First-principles data

## MgCd2HgSeTe3 (space group Cm)
WC results
remark: doubtful: it includes the strain energy of another functional's geometry
ΔH_mix relative to MgCd₃SeTe₃ (Cm) and MgHg₃SeTe₃ (Cm): -0.445 meV atom⁻¹